Calculated properties

ordered GeS1.5Te0.5 (space group P3m1); DFT-LDA (remark: doubtful: it includes the strain energy of another functional's geometry); formation energy: -0.20 eV/atom
In2Al3As4Sb (space group Cm); SOGGA; formation energy: -0.21 eV/atom
Fr2BaPbF6 (francium barium lead fluoride) (space group R3); r2SCAN+SOC; formation energy: -3.08 eV/atom
ordered ZnGaSnSb2.5As0.5 (space group C2); DFT-LDA (remark: doubtful: it includes the strain energy of another functional's geometry); formation energy: -0.03 eV/atom
HfTaMg2 (space group P4/mmm); PET-OMat-S (machine-learned potential); formation energy: 0.30 eV/atom
MoSiC2 (space group R3m); r2SCAN meta-GGA; formation energy: 0.22 eV/atom
Ga3AlNSb2As (space group Pm); r2SCAN+D4; formation energy: -0.21 eV/atom
Cs2TlInBr4 (space group P2/m); DFT-LDA (remark: doubtful: it includes the strain energy of another functional's geometry); formation energy: -1.40 eV/atom
Y4Au3Cd intermetallic (space group P4/mmm); vdW-DF2; formation energy: -0.75 eV/atom
ordered Ba0.75Sr0.25S0.25Se0.75 (space group Pmmm); DFT (PBEsol); formation energy: -2.08 eV/atom
Cd4Zn3S5Te2 (space group R3m); WC (remark: doubtful: it includes the strain energy of another functional's geometry); formation energy: -0.55 eV/atom
KLaO2 (potassium lanthanum oxide) (space group R3m); DFT (PBEsol); formation energy: -2.68 eV/atom